Simulation summary

Crystal; Symmetry; measured; Method; Formation enthalpy [eV/atom]
GaInO3 II; -; -; r2SCAN0; -2.0
delta-TaN; Fm-3m; TaN (phase not stated): formation enthalpy = -252.3 kJ/mol (298 K); r2SCAN; -1.0